Calculated properties

Task: estimate the LDA result for a neutral hydrogen interstitial in tetragonal lead titanium oxide (30-atom cell, from the pure elements) (remark: doubtful: it includes the strain energy of another functional's geometry).
Answer: formation energy 0.88 eV

Q: What does r2SCAN+D3(BJ) give for aluminum replacing mercury in orthorhombic mercury oxide (1 in 16)?
A: The unit-cell parameter a is 6.723 Å, the unit-cell edge length b is 5.324 Å, the unit cell dimension c is 3.529 Å, the mean distance between the dopant and its 2 nearest neighbours is 1.784 Å and the atomic volume change ΔΩ/Ω_0 is -2.871 %.

Task: estimate the PBE result for a neutral Na vacancy (site 3 of 3) in Na5AgF6 [P2/m] (24-atom cell).
Answer: mean outward displacement of first-shell atoms from the defect site 0.131 Å and maximum host-atom displacement Δr_max 0.267 Å

Task: estimate the r2SCAN result for a (001)-oriented surface of CoIr2 [C2/c, no. 15] (10.8 Å film).
Answer: net spin moment 0.69 μB/atom